DFT results

Q: What does ωB97M-V//ωB97X-D3(BJ) give for the gas-phase dissociation Si(iPr)F2⁻ → SiF2 + iPr⁻ (remark: not checked against measurements)?
A: The E_diss at 0 K is 3.38 eV.